Calculations on monoclinic Ta<sub>3</sub>VSe<sub>10</sub> (Cm, monoclinic) with DFT-PBEsol yield a mean bond length between the Se site and its 2 nearest neighbours of 2.459 Å.